First-principles data

crystal, space group, system, method, remark, result
uncovered (110) face of tungsten, -, "C atom (bonded to 2 H, N and C) of intact adsorbed BuNH2, adsorbed at an areal density of 0.88/nm²", r²SCAN on r²SCAN+rVV10 geometries, -, "Bader charge on C in the ground state 0.33 e; Bader atomic charge q(C) in the core-hole final state, hole charge counted -0.78 e; core-hole-induced increase in the adsorbate's Bader electron count (overestimates CT) 0.42"
clean C54 TiSi2(001) surface, -, "C atom (bonded to 3 H and N; C-N 1.44 Å) of intact adsorbed SiH(NMe2)3, adsorbed at an areal density of 0.64/nm²", r²SCAN on r²SCAN+rVV10 geometries, "the thin slab distorts; the surface is metastable, as it has a lower form", "Bader charge on C in the ground state 0.37 e; Bader atomic charge q(C) in the core-hole final state, hole charge counted -0.78 e; core-hole-induced increase in the adsorbate's Bader electron count (overestimates CT) 0.37"
uncovered (0001) face of cobalt, -, "C atom (bonded to 2 H and 2 C; one of 2 alike) of intact adsorbed tricarbonyl(1,3-cyclohexadiene)ruthenium, adsorbed at an areal density of 1.19/nm²", r²SCAN on r²SCAN+rVV10 geometries, -, Bader charge on C in the ground state 0.03 e
uncovered (111) face of copper, -, "C atom (bonded to H, 2 C and Ru; one of 5 alike) of intact adsorbed RuCpEt(CO)2, adsorbed at an areal density of 1.14/nm²", r²SCAN on r²SCAN+rVV10 geometries, "a charge-transfer final state, so the main line may lie higher", "Bader atomic charge q(C) in the core-hole final state, hole charge counted -1.20 e; core-hole-induced increase in the adsorbate's Bader electron count (overestimates CT) 0.81"
bare Mo(110), -, "C atom (in C4H12N2Ti; bonded to 3 H and N; C-N 1.44 Å) of the adsorbed product of the step Ti(NMe2)3* → Ti(NMe2)2* + NMe2* (earlier: Ti(NMe2)4 dissociates at its bond to NMe2), coverage 0.89 per nm²", r²SCAN on r²SCAN+rVV10 geometries, the product may have lower forms, Bader charge on C in the ground state 0.38 e
clean rutile TiO2(110), -, "C atom (in CH3; bonded to 3 H, and to Ti of the surface) of the adsorbed product of the step InMe3 → InMe2* + Me*, adsorbed at an areal density of 0.87/nm²", r²SCAN on r²SCAN+rVV10 geometries, the product may have lower forms, "Bader charge on C in the ground state -0.45 e; Bader atomic charge q(C) in the core-hole final state, hole charge counted -1.24 e; core-hole-induced increase in the adsorbate's Bader electron count (overestimates CT) 0.41"
"Ge(100)-(2×1), with one OH and one H on each dimer, and every OH on the same side of the row", -, "C atom (in C9H17N2Zr; bonded to 3 H and N; one of 4 alike) of the adsorbed product of the step O-H* + ZrCp(NMe2)3 → O-Zr(C5H5)(NMe2)2* + HNMe2, coverage 0.78 per nm²", r²SCAN on r²SCAN+rVV10 geometries, the product may have lower forms, "Bader charge on C in the ground state 0.37 e; Bader atomic charge q(C) in the core-hole final state, hole charge counted -0.76 e; core-hole-induced increase in the adsorbate's Bader electron count (overestimates CT) 0.10; spread of the C 1s initial-state shifts across like atoms (highest minus lowest) 0.22 eV"
monoclinic ZrO2, P21/c, "C on O's site next to C on O's site, charge 0, on the O site with 4 Zr at 2.15 to 2.27 Å and the O site with 3 Zr at 2.05 to 2.16 Å, atom: C with 1 C at 1.37 Å and 3 Zr at 2.19 to 2.42 Å, part of the defect", r2SCAN, -, ground-state Bader charge of C -0.92 e
low-cristobalite SiO2 (101) facet terminated by single silanols at 4.9/nm², -, "C atom (in a molecule with no bond to the surface; bonded to 2 H, C and Ru) of intact adsorbed RuCpEt(CO)2, adsorbed at an areal density of 0.61/nm²", r²SCAN on r²SCAN+rVV10 geometries, -, "Bader charge on C in the ground state -0.13 e; Bader atomic charge q(C) in the core-hole final state, hole charge counted -1.09 e; core-hole-induced increase in the adsorbate's Bader electron count (overestimates CT) 0.05"
uncovered (111) face of palladium, -, "C atom (in C2H5; bonded to 3 H and C; one of 2 alike) of reacted GaEt3 (split into C2H5Ga (on Pd) and 2 × C2H5 (on Pd)), adsorbed at an areal density of 0.95/nm²", r²SCAN on r²SCAN+rVV10 geometries, other products may be lower, "Bader charge on C in the ground state -0.02 e; Bader atomic charge q(C) in the core-hole final state, hole charge counted -1.12 e; core-hole-induced increase in the adsorbate's Bader electron count (overestimates CT) 0.62"
amorphous InGaZnO4 with 6.9 OH per nm², -, "C atom (bonded to 3 H and C; one of 2 alike) of intact adsorbed ZnEt2, coverage 0.43 per nm²", r²SCAN on r²SCAN+rVV10 geometries, "one small patch, and a learned potential made the glass; the surface is metastable, as it has a lower form", "Bader charge on C in the ground state 0.00 e; Bader atomic charge q(C) in the core-hole final state, hole charge counted -1.12 e; core-hole-induced increase in the adsorbate's Bader electron count (overestimates CT) 0.10"
amorphous HfO2 with 6.7 OH per nm², -, "C atom (in C12H33HfN4; bonded to 2 H, N and C; C-N 1.45 Å, C-C 1.52 Å; one of 3 alike) of reacted Hf(NEtMe)4 (turned into C12H33HfN4 (with H from the slab, on O)), coverage 0.42 per nm²", r²SCAN on r²SCAN+rVV10 geometries, "one small patch, and a learned potential made the glass; other products may be lower", "Bader charge on C in the ground state 0.47 e; Bader atomic charge q(C) in the core-hole final state, hole charge counted -0.71 e; core-hole-induced increase in the adsorbate's Bader electron count (overestimates CT) 0.07; spread of the C 1s initial-state shifts across like atoms (highest minus lowest) 0.25 eV"
4H-SiC, P63mc, "Be on Si's site next to O on C's site, 4H polytype, charge 0, on the C site with 4 Si at 1.88 to 1.90 Å and the Si site with 4 C at 1.88 to 1.89 Å", r2SCAN, -, average Bader charge of 2 C atoms 3.9 Å from the defect center -2.74 e
"Ir(111), with a quarter layer of O in fcc hollows (2×2)", -, "C atom (bonded to H and C, and to 2 Ir of the surface) of intact adsorbed C2H2, coverage 0.98 per nm²", r²SCAN on r²SCAN+rVV10 geometries, a bond of the surface opens, "Bader charge on C in the ground state -0.27 e; Bader atomic charge q(C) in the core-hole final state, hole charge counted -1.10 e; core-hole-induced increase in the adsorbate's Bader electron count (overestimates CT) 0.95"
uncovered (0001) face of ruthenium, -, "C atom (in C3H9Si; bonded to 3 H and Si, and to Ru of the surface; one of 2 alike) of the adsorbed product of the step SiMe3(NMe2) → SiMe3* + NMe2*, adsorbed at an areal density of 0.99/nm²", r²SCAN on r²SCAN+rVV10 geometries, the product may have lower forms, "Bader charge on C in the ground state -0.79 e; Bader atomic charge q(C) in the core-hole final state, hole charge counted -1.39 e; core-hole-induced increase in the adsorbate's Bader electron count (overestimates CT) 0.64"
fluorinated wurtzite ZnO(10-10) (F coverage 11.9 nm⁻²), -, "C atom (in C2H6In; bonded to 3 H and In; C-In 2.13 Å) of reacted InMe3 (split into C2H6In (on F and O) and CH3 (on Zn)), adsorbed at an areal density of 0.75/nm²", r²SCAN on r²SCAN+rVV10 geometries, "the surface is metastable, as it has a lower form; other products may be lower", "Bader charge on C in the ground state -0.37 e; Bader atomic charge q(C) in the core-hole final state, hole charge counted -1.21 e; core-hole-induced increase in the adsorbate's Bader electron count (overestimates CT) 0.16"
clean NiSi(010) slab (Miller indices referred to the Pnma cell with b shortest), -, "C atom (bonded to H, C and Co, and to Si of the surface) of intact adsorbed dicobalt hexacarbonyl tert-butylacetylene, adsorbed at an areal density of 0.44/nm²", r²SCAN on r²SCAN+rVV10 geometries, "the thin slab distorts; the surface is metastable, as it has a lower form; partly dissociated, with a bond stretched by over 18%; a bond of the surface opens", "Bader charge on C in the ground state -0.95 e; Bader atomic charge q(C) in the core-hole final state, hole charge counted -1.57 e; core-hole-induced increase in the adsorbate's Bader electron count (overestimates CT) 0.75"
"hydroxylated bixbyite Y2O3(111), with 3.1 bridging OH per nm²", -, "C atom (in C6H18N3Ti; bonded to 3 H and N; one of 6 alike) of the adsorbed product of the step O-H* + Ti(NMe2)4 → O-Ti(NMe2)3* + HNMe2, coverage 0.52 per nm²", r²SCAN on r²SCAN+rVV10 geometries, the product may have lower forms, "Bader charge on C in the ground state 0.33 e; Bader atomic charge q(C) in the core-hole final state, hole charge counted -0.79 e; core-hole-induced increase in the adsorbate's Bader electron count (overestimates CT) 0.15; spread of the C 1s initial-state shifts across like atoms (highest minus lowest) 0.76 eV"
bare (10-10)-oriented β-Si3N4 surface, -, "C atom (bonded to 3 H and N; one of 2 alike) of intact adsorbed SiMe3(NMe2), adsorbed at an areal density of 0.76/nm²", r²SCAN on r²SCAN+rVV10 geometries, a bond of the surface opens, "Bader charge on C in the ground state 0.23 e; Bader atomic charge q(C) in the core-hole final state, hole charge counted -0.83 e; core-hole-induced increase in the adsorbate's Bader electron count (overestimates CT) 0.12"
excess carbon atom in a-Ti42C17N41, -, "in one cell, at the highest saddle of the easiest endless path, with nearby atoms C 1.36, Ti 2.00, Ti 2.01, Ti 2.22 Å away", r2SCAN, a learned potential made the glass, AIM charge of C -0.64 e; approximate partial molar volume of carbon (per atom) 11.3 Å³; largest displacement magnitude among host atoms (on C) 0.46 Å
amorphous Ta2O5 with 4.7 OH per nm², -, "C atom (in C12H29N3Ta; bonded to N and 3 C) of the adsorbed product of the step O-H* + Ta(NtBu)(NEt2)3 → O-Ta(NtBu)(NEt2)2* + HNEt2, coverage 0.79 per nm²", r²SCAN on r²SCAN+rVV10 geometries, "one small patch, and a learned potential made the glass; the surface is metastable, as it has a lower form; the product may have lower forms", "Bader charge on C in the ground state 0.49 e; Bader atomic charge q(C) in the core-hole final state, hole charge counted -0.66 e; core-hole-induced increase in the adsorbate's Bader electron count (overestimates CT) 0.12"
clean (10-10)-oriented AlN surface, -, "C atom (in C4H10AlO; bonded to H, O and 2 C) of reacted AlMe2(OiPr) (split into C4H10AlO (on Al and N) and CH3 (on Al)), adsorbed at an areal density of 0.59/nm²", r²SCAN on r²SCAN+rVV10 geometries, other products may be lower, "Bader charge on C in the ground state 0.50 e; Bader atomic charge q(C) in the core-hole final state, hole charge counted -0.59 e; core-hole-induced increase in the adsorbate's Bader electron count (overestimates CT) 0.15"
NH-terminated TiN(111) (1 ML of NH on the sites of the next N layer), -, "C atom (in C2H5Zn; bonded to 2 H, C and Zn) of the adsorbed product of the step N-H* + ZnEt2 → N-ZnEt* + C2H6, adsorbed at an areal density of 1.08/nm²", r²SCAN on r²SCAN+rVV10 geometries, an idealized termination; the product may have lower forms; the hole is probably overscreened in this small cell, "Bader atomic charge q(C) in the core-hole final state, hole charge counted -1.12 e; core-hole-induced increase in the adsorbate's Bader electron count (overestimates CT) 0.48"
"Si0.5Ge0.5(100) passivated with OH on the Si end and H on the Ge end of every dimer, switching sides from one dimer to the next in the row", -, "C atom (in C5H2F6O2; bonded to 3 F and C; one of 2 alike) of reacted hexafluoroacetylacetone (enol) (inserted into a surface Ge-Si bond), adsorbed at an areal density of 0.82/nm²", r²SCAN on r²SCAN+rVV10 geometries, "one random arrangement of the alloy; other products may be lower; less sure, as electrons probably drifted into a level that the hole pulls down", "Bader atomic charge q(C) in the core-hole final state, hole charge counted 0.84 e; core-hole-induced increase in the adsorbate's Bader electron count (overestimates CT) 0.18"
"Si(100)-(2×1), with one OH and one H on each dimer, and every OH on the same side of the row", -, "C atom (in C4H12O4Ti; bonded to 3 H and O; C-O 1.40 Å; one of 3 alike) of reacted Ti(OMe)4 (turned into C4H13O5Ti (with OH from the slab, on Si)), coverage 0.85 per nm²", r²SCAN on r²SCAN+rVV10 geometries, "the surface is metastable, as it has a lower form; other products may be lower", "Bader charge on C in the ground state 0.56 e; Bader atomic charge q(C) in the core-hole final state, hole charge counted -0.53 e; core-hole-induced increase in the adsorbate's Bader electron count (overestimates CT) 0.11; spread of the C 1s initial-state shifts across like atoms (highest minus lowest) 0.23 eV"
"bare diamond(100), with symmetric dimers (2×1)", -, "surface C atom (bonded to 3 C, and to C of the adsorbate; 0.2 Å above the adsorbate-free surface's top heavy atom; one of 2 alike) beside reacted AlMe2Cl (split into CH2AlCl (on C), CH3 (on C) and H (on C)), coverage 0.99 per nm²", r²SCAN on r²SCAN+rVV10 geometries, other products may be lower, "Bader charge on C in the ground state 0.02 e; Bader atomic charge q(C) in the core-hole final state, hole charge counted -0.91 e; spread of the C 1s initial-state shifts across like atoms (highest minus lowest) 0.10 eV"
bare Ta(110), -, "C atom (bonded to 3 H and Si; one of 3 alike) of intact adsorbed SiMe3(NMe2), coverage 0.81 per nm²", r²SCAN on r²SCAN+rVV10 geometries, "the hole is probably overscreened in this small cell; a charge-transfer final state, so the main line may lie higher", "Bader atomic charge q(C) in the core-hole final state, hole charge counted -1.41 e; core-hole-induced increase in the adsorbate's Bader electron count (overestimates CT) 0.54"
clean (110)-oriented GaAs surface, -, "C atom (bonded to H, 2 C and Co; one of 5 alike) of intact adsorbed CoCp(CO)2, adsorbed at an areal density of 0.74/nm²", r²SCAN on r²SCAN+rVV10 geometries, -, Bader charge on C in the ground state -0.09 e; spread of the C 1s initial-state shifts across like atoms (highest minus lowest) 0.32 eV
clean (111)-oriented Cu2O surface, -, "C atom (bonded to 2 H, O and C) of intact adsorbed EtOH, adsorbed at an areal density of 0.81/nm²", r²SCAN on r²SCAN+rVV10 geometries, "another termination may be more stable; the surface is metastable, as it has a lower form; includes a rearrangement of the slab; less sure, as electrons probably drifted into a level that the hole pulls down", "Bader atomic charge q(C) in the core-hole final state, hole charge counted -0.61 e; core-hole-induced increase in the adsorbate's Bader electron count (overestimates CT) 0.20"
bare RuAl(110), -, "C atom (bonded to O and 2 C) of intact adsorbed phenol, coverage 1.00 per nm²", r²SCAN on r²SCAN+rVV10 geometries, -, "Bader charge on C in the ground state 0.28 e; Bader atomic charge q(C) in the core-hole final state, hole charge counted -0.72 e; core-hole-induced increase in the adsorbate's Bader electron count (overestimates CT) 0.82"
bare MgO(100), -, "C atom (bonded to 3 F and C; C-F 1.32 to 1.37 Å, C-C 1.54 Å) of intact adsorbed hexafluoroacetylacetone (enol), coverage 0.71 per nm²", r²SCAN on r²SCAN+rVV10 geometries, "at best metastable, as a reacted form is lower; a bond of the surface opens; less sure, as electrons probably drifted into a level that the hole pulls down", "Bader atomic charge q(C) in the core-hole final state, hole charge counted 0.88 e; core-hole-induced increase in the adsorbate's Bader electron count (overestimates CT) 0.19"
hydroxylated α-Al2O3(0001) slab carrying 15.3 bridging OH groups per square nanometer of surface, -, "C atom (in CH3In; bonded to 3 H and In) of the adsorbed product of the step O-H* + O-InMe2* → (O)2InMe* + CH4 (earlier: InMe3 binds at O-H and loses Me as CH4), adsorbed at an areal density of 0.73/nm²", r²SCAN on r²SCAN+rVV10 geometries, the product may have lower forms, "Bader charge on C in the ground state -0.30 e; Bader atomic charge q(C) in the core-hole final state, hole charge counted -1.17 e; core-hole-induced increase in the adsorbate's Bader electron count (overestimates CT) 0.23"